DFT results

* silylation channel of the gas-phase MoOCl₄ + SiHCl₃ reaction leading to MoO(SiCl₃)Cl₃ + HCl: ωB97M-V//ωB97X-D3(BJ) (remark: not checked against measurements) reaction enthalpy at 298 K 26.3 kJ/mol, Gibbs energy of reaction at 100 °C and 1 bar 32.8 kJ/mol, Gibbs energy of reaction at 200 °C and 1 bar 35.2 kJ/mol, Gibbs energy of reaction at 300 °C and 1 bar 37.5 kJ/mol, Gibbs energy of reaction at 400 °C and 1 bar 40.0 kJ/mol
* hafnium silicate (I4₁/amd), Si antisite on the Hf site, charge +1, spin 1/2, about C1 symmetry, nucleus: Hf with 8 O at 2.06 to 2.52 Å, 2.15 Å from the atom with the most spin: r2SCAN on HSE06 geometries (remark: a lower, rearranged state exists) net spin on the atom (in its Voronoi cell) -0.010 electrons
* the gas-phase dissociation SiF3Br → SiF3 + Br: B2GP-PLYP-D3(BJ)//ωB97X-D3(BJ) (remark: not checked against measurements) bond dissociation energy at 0 K 4.17 eV
* HfO₂:(Y,Ta) in the polar Pca2₁ phase, on 6.25% and 6.25% of cation sites respectively, (001)-oriented film at +2% biaxial strain, single Hf₂₈Y₂Ta₂O₆₄ special quasirandom structure: r2SCAN+rVV10 density 9.936 g/cm³, effective polar phonon frequency 281 cm-1
* reaction CuI* + SiH3* → Cu* + SiH3I* on Cu(111): r2SCAN+rVV10//rev-vdW-DF2 (remark: the same calculation in rev-vdW-DF2 missed its lab check) activation barrier from the separately adsorbed reactants 1.11 eV
* indium zinc oxide (amorphous, 1 In per 2 Zn), O atom (bonded to 2 In and 2 Zn; 2.87 Å from the defect) at an O vacancy holding one H (charge +1; as H on metal; the missing O was bonded to 1 In and 2 Zn; nearest metals Zn at 1.9 Å, In at 2.0 Å, Zn at 2.0 Å, In at 3.2 Å and Zn at 3.3 Å): DFT-r2SCAN (remark: such values missed their lab check; a learned potential made the glass; the sign means little, as η is near 1) quadrupole coupling C_Q of ¹⁷O -3.34 MHz, field-gradient asymmetry η 0.94
* InGaZnO₄ (amorphous, low density, 5.24 g/cm³), Zn atom (bonded to 4 O at 1.91 to 2.22 Å), pristine, quenched model 6: r2SCAN with semicore states (remark: such values missed their lab check; a learned potential made the glass) quadrupole coupling C_Q of ⁶⁷Zn 27.4 MHz
* indium gallium oxide (amorphous, 3 In per 1 Ga), In atom (bonded to 6 O at 2.11 to 2.32 Å), pristine, quenched model 4: r2SCAN with semicore states (remark: such values missed their lab check, which had only other elements; a learned potential made the glass) quadrupole coupling C_Q of ¹¹⁵In 129 MHz
* substitutional gadolinium at the Zr site in the 180° polarization domain wall lying on (010) in Pca2_1 ZrO₂, Pbca-type wall (tetragonal X_2⁻ mode changes sign, polar layers in register), net charge -1, defect at fractional position (0, 0, 0) of the nonpolar parent, wall area 54 Å² per defect: r2SCAN+rVV10 shortest bond of Gd (at its best place at the wall) 2.19 Å, Bader charge of Gd (at its best place at the wall) 2.20 e, shortest bond of Gd (in its preferred domain) 2.19 Å, Bader charge of Gd (in its preferred domain) 2.20 e
* cubic strontium titanate, Sr-site Ru, atoms exchanged with reservoirs of the pure elements: DFT-HSE06 (remark: a hybrid suits this metal reservoir poorly; not checked against measurements) formation energy with Fermi level in mid gap 6.20 eV, most stable charge with Fermi level in mid gap 2 e, formation energy with Fermi level at valence band top (charge +4) 1.21 eV, formation energy with Fermi level at valence band top (charge +2) 2.87 eV, formation energy with Fermi level at valence band top (charge +1) 4.65 eV, formation energy with Fermi level at valence band top (charge 0) 7.02 eV
* Si dangling bond with three Si back-bonds near the SiO₂/Si₀.₇₅Ge₀.₂₅(001) interface, the Si₀.₇₅Ge₀.₂₅ strained to Si, 0.8 Å into the Si0.75Ge0.25 from interface 2, total charge 0, reaction: Si-H + H2O → Si-OH + H2: RPBE (remark: one path at one site in one model; not checked against measurements) forward barrier 1.12 eV, reverse barrier 1.35 eV, reaction energy (final less initial state) -0.23 eV
* one Na atom on a free-standing pristine HfS₂ monolayer with the octahedral 1T structure, at its adsorption site: r2SCAN+rVV10 (remark: the spin state depends on the k-mesh) Hirshfeld moment of Na 0.00 μB, net spin moment 1 μB